Calculated properties

| Formula | Symmetry | Functional | Mean atomic volume [Å³/atom] |
|---|---|---|---|
| Mg7Sn | P-6m2 | MACE-MPA-0 (machine-learned potential) | 23.0 |